Simulation summary

r2SCAN meta-GGA gives RbSnTe2 (No. 140) a ΔE_f of -0.7 eV atom⁻¹.